Calculated properties

Crystal & Space group & Case & Method & Remark & Result \\
\hline
Hf1 S3 Te1 W1 & Cm, No. 8 & - & DFT-LDA & doubtful: it includes the strain energy of another functional's geometry & mixing enthalpy with respect to Cm WHfTe$_{4}$ and Cm WHfS$_{4}$ 15.08 meV per atom \\
Bi1 I6 Na1 Tl2 & R3, No. 146 & Te$_\text{I}$ (site 1 of 2), substitution level 1/18 & DFT (PBEsol) & - & net spin magnetic moment per cell 1 μB; largest local spin magnetic moment μ$_{spin}$ 0.315 μB \\
Ag4 In8 Sr1 & C2/m, No. 12 & In$_\text{i}^{0}$, periodic cell with 26 atoms & DFT (PBEsol) & - & DOS near E$_{F}$ (about ±0.4 eV) 0.346 states/eV per atom \\
Dion–Jacobson layered perovskite Nb2BiCsO7 & - & sulfur incorporated on the oxygen sublattice (site 4 of 4), 7.14% S substitution & PBEsol0 & - & theoretical width of the largest electronic gap close to E$_{F}$ 3.189 eV; theoretical highest occupied to lowest unoccupied eigenvalue gap 3.189 eV \\
Co5 V3 & Cmmm, No. 65 & - & DFT (PBEsol) & - & DOS near E$_{F}$ (about ±0.4 eV) 1.146 states/eV per atom; spin polarisation in the vicinity of the Fermi level 0.40 %; largest local spin magnetic moment μ$_{spin}$ 0.044 μB \\
Cl2 H1 Na3 & P-3m1, No. 164 & - & HSE06 hybrid DFT & - & theoretical energy gap 5.12 eV \\
Sb2 Si1 Y4 & I-42d, No. 122 & Ti$_\text{Y}$, substitution level 1/16 & r2SCAN+D3(BJ) & - & DOS near E$_{F}$ (about ±0.4 eV) 0.589 states/eV per atom; spin polarisation in the vicinity of the Fermi level 15.24 %; net spin magnetic moment per cell 7.83 μB; largest local spin magnetic moment μ$_{spin}$ 1.631 μB \\
Al9 Nb2 Ta1 (1 0 0) & C2/m, No. 12 & 8.5 Å thick film & BEEF-vdW & - & DOS near E$_{F}$ (about ±0.2 eV) 0.804 states/eV per atom \\
ordered HfSn$_{0.5}$Ge$_{0.5}$O$_{4}$ & Cmm2, No. 35 & Pb$_\text{Sn}$, substitution level 1/4 & DD-r2SCANH & - & theoretical width of the largest electronic gap close to E$_{F}$ 4.644 eV; theoretical highest occupied to lowest unoccupied eigenvalue gap 4.644 eV \\
Co5 Cu1 Pt6 & - & (010) film, film thickness ca. 11 Å, Miller indices {110} referred to the underlying tetragonal lattice & HSE06 hybrid DFT & - & theoretical energy gap 0.00 eV \\
Ag1 O8 W2 Y1 & C2/m, No. 12 & Ag$_\text{W}^{0}$ (4-fold site), 24-atom host supercell, chemical potentials taken from the elemental phases & N12 & doubtful: it includes the strain energy of another functional's geometry & formation energy 12.27 eV \\
Al1 Co1 Cu1 Ta1 (1 1 0) & P4mm, No. 99 & 9.9 Å thick film & HSE06 hybrid DFT & - & vacuum work function 4.43 eV \\